crystal & symmetry & system & theory & remark & result \\
\hline
BiAuNaRb & Ama2 & - & r2SCAN & - & lowest zone-centre optic mode frequency (negative when imaginary) 27.62 1/cm \\
Co6NbTa & Fm-3m & - & PBEsol & - & mean atomic volume 11.6 Å³/atom \\
SnZn2La2 & Immm & - & HISS+SOC & - & calculated bandgap 0.00 eV \\
SbAl3P4 & P3m1 & - & PET-OMat-S (machine-learned potential) & - & lowest zone-centre optic mode frequency (negative when imaginary) 26.33 1/cm \\
Hf3SiO8 & P-43m & - & r2SCAN & - & static ε_r 18.3 \\
MgLiAgO2 & C2/m & in the unit cell of KLiMgO2 & optB86b-vdW & - & calculated bandgap 0.00 eV \\
K6B2Sb2AsP & P1 & - & HSE06 & doubtful: it includes the strain energy of another functional's geometry & energy of mixing ΔE_mix (reference states: K6B2AsP3 and K6B2Sb3As, both in space group P1) -3.555 meV/atom \\
In3Zr4Hf2Mg3 & P-1 & - & vdW-DF3-opt1 & - & mean density of states in a window of roughly ±0.4 eV centred on E_F 0.840 states/eV per atom \\
Sn2HfGeO8 & Cmmm & - & PET-OMAD-S (machine-learned potential) & - & lowest zone-centre optic mode frequency (negative when imaginary) 71.41 1/cm; Tr(κ_L)/3 at 300 K 13.70 W m-1 K-1; average lattice thermal conductivity of the isotopically pure crystal at 300 K 13.95 W m-1 K-1 \\
Nb4Mo3Pt & Pmmm & +3% biaxial strain in the (001) plane & HSE06 & without LO-TO splitting & ω_max(Γ) 258 1/cm \\
Au2AsPO8 & C2 & uniaxial strain ε = +3.6% along [010] & PBEsol & - & E_strained − E_unstrained 0.383 meV/atom; σ (uniaxial, tension positive) 0.232 GPa \\
RhRu2ScB2 & Cmmm & - & HSE06 & - & mean density of states in a window of roughly ±0.2 eV centred on E_F 0.326 states/eV per atom \\
Sc2NbSi2 & P4/mbm & - & HSE06 & - & mean density of states in a window of roughly ±0.2 eV centred on E_F 0.523 states/eV per atom \\
CrHf4 & I4/m & - & HSE12s & - & mean atomic volume 20.7 Å³/atom \\
ZnK2Cs2P2 & R-3m & - & PBEsol & - & directionally averaged hole effective mass (harmonic mean) 1.745 m₀; Hill-averaged shear modulus G_H 7.74 GPa; Young's modulus (Voigt–Reuss–Hill average) 19.85 GPa; elastic modulus C11 26.69 GPa; elastic modulus C12 11.95 GPa \\
NaRb5O2Te & P4/mmm & - & WC & - & directionally averaged hole effective mass (harmonic mean) 2.474 m₀ \\